First-principles data

bond scission of adsorbed Mo(PF)F₂ that gives Mo(PF)F* and F* on molybdenum (110) / RPBE//rev-vdW-DF2 (remark: this method puts whole depositions too far uphill) / energy of reaction with all species adsorbed separately -0.07 eV
4H-SiC(000-1), with one H on each top C atom / HSE06 ΔSCF on r2SCAN+rVV10 geometries / Si 2p3/2 core-level binding energy of an interior atom about 4 Å below the surface (relative to vacuum, calibrated against one experimental peak) 103.45 eV / C 1s core-level binding energy of an interior atom about 4 Å below the surface (relative to vacuum, calibrated against one experimental peak) 285.97 eV
interstitial oxygen in an a-HfO₂ stack contacted on both sides by Ti₃AlC(001) electrodes, 4.0 Å inside the electrode from interface 1, 7.2×10¹³ per cm² / LAK (remark: one site in one model; only its sign was checked against measurements) / change in electron barrier height, ΔΦ_B,n (positive = higher EWF) -0.01 eV
InGaZnO4 (R3m) with F on 1.56% of the O sites (7.7×10²⁰ cm⁻³), crystal with Ga and Zn in separate layers, periodic array of neutral dopants, site beside 1 Ga and 3 Zn, at the undoped r2SCAN lattice, site symmetry 3m, no spin-orbit coupling / TASK on r2SCAN geometries (remark: not checked against measurements; another form is close in energy, and other methods may prefer it) / ΔE_V on doping (host-core aligned) -0.054 eV / Bloch spectral weight of the VB edge 90 % / F share of the VB edge 0.1 % / doping-induced conduction band edge shift (aligned at the host cores) -0.072 eV / spectral weight retained by the conduction band edge 99 % / CBM weight on F 0.2 %
dissociative attachment reaction e⁻ + Nb(SH)₄(g) → Nb(SH)₃⁻(g, rearranged) + SH(g) / B2GP-PLYP-D3(BJ)//ωB97X-D3(BJ) (remark: not checked against measurements) / thermochemical threshold E_th(0 K) 0.33 eV
dimer-reconstructed Si(100)-(2×1) surface with each dimer atom capped by one F, etch step (*Si)2SiF2 → the surface without it + SiF2(g) (SiF2 leaving; once the site has reacted with 1 F2), 1.18 nm² cell / r2SCAN+rVV10 (remark: not checked against measurements) / E_rxn to the adsorbed product state 2.82 eV
CHCC/IrAl(110) with mixed Al/Ir termination / r2SCAN+rVV10//rev-vdW-DF2 (remark: the same calculation in rev-vdW-DF2 missed its lab check) / E_f (vs. CH₄(g), H₂(g)) 5.63 eV
single Ta-for-Ti substitution 4.0 Å under the terminating Al plane of Al₃Ti(110) / RPBE on rescaled rev-vdW-DF2 geometries (remark: the same calculation in rev-vdW-DF2 missed its lab check on pure metals) / substitution energy of Ta for Ti relative to bulk Ta and bulk Ti 0.22 eV
wurtzite AlN (P63mc), P on Al's site, charge +1, spin 1/2, about Cs symmetry, nucleus: Al with 4 N at 1.87 to 1.95 Å, 3.13 Å from the atom with the most spin, mean of 2 alike / PBEsol on HSE06 geometries (remark: this charge is never the stable one; the isotropic part lacks core polarization) / ²⁷Al isotropic hyperfine coupling constant 19.1 MHz / ²⁷Al dipolar hyperfine coupling b (A_∥ = a_iso + 2b) 1.31 MHz
gaseous SnH2Me, name: dihydrido(methyl)tin / ωB97X-D3(BJ) / zero-point energy E_ZP 1.317 eV / lowest harmonic wavenumber ν̃_min 112 1/cm / highest harmonic vibrational frequency 3181 1/cm
W-doped SnO₂ (P42/mnm, 3.12% of Sn sites substituted, 8.6×10²⁰ cm⁻³), periodic array of neutral dopants, at the undoped r2SCAN lattice, no spin-orbit coupling / TASK on r2SCAN geometries (remark: not checked against measurements; dopant states pin the Fermi level, so the carrier count is an estimate) / Fermi level position above the conduction band edge of the undoped host in the rigid-band approximation (RBA) at the same electron count 0.786 eV / density of states at E_F with the host bands unperturbed and E_F shifted to give the same electron concentration 1.2e+21 per eV per cm³
gaseous n-C6H14, name: hexane / ωB97M-V//ωB97X-D3(BJ) / C 2p contribution to the orbital from which the electron is removed in vertical ionisation 89 % / H 1s contribution to the orbital from which the electron is removed in vertical ionisation 9 % / RMS radius of the orbital vacated by vertical ionization 2.4 Å
tetragonal MoSi₂(112) slab with Si termination and a NH₂ adsorbate layer, 1.24 nm² cell / rev-vdW-DF2 (remark: not checked against measurements; the surface itself rearranges; at best metastable in rev-vdW-DF2) / average formation energy per adsorbate at a coverage of 16.9 nm⁻², relative to gas-phase NH₃ and H₂ -0.09 eV / average formation energy per adsorbate at a coverage of 17.7 nm⁻², relative to gas-phase NH₃ and H₂ 0.02 eV
gaseous Zn(OtBu)2, name: bis(tert-butoxo)zinc / ωB97X-D3(BJ) / zero-point energy E_ZP 6.859 eV
bixbyite In2O3 (Ia-3), interstitial F next to interstitial H, charge 0, atom: F with 3 In at 2.14 to 2.43 Å and 5 O at 2.45 to 2.72 Å, part of the defect / r2SCAN ΔSCF (remark: such values missed their lab check, which had only other elements) / F 1s core-level binding energy shift relative to substitutional F on the O site in charge state +1 -1.61 eV / initial-state contribution to the F 1s core-level shift relative to substitutional F on the O site in charge state +1 -1.83 eV / core-hole screening contribution to the F 1s binding-energy shift with respect to substitutional F_O with charge +1 0.22 eV
gaseous MoCl2Br, name: bromodichloromolybdenum / r2SCAN-D4//ωB97X-D3(BJ) (remark: not checked against measurements) / vertical ionization energy 8.77 eV / IE_ad 8.65 eV / EA (vertical) 1.74 eV / adiabatic electron affinity EA_ad 2.39 eV / VDE of the anion 2.96 eV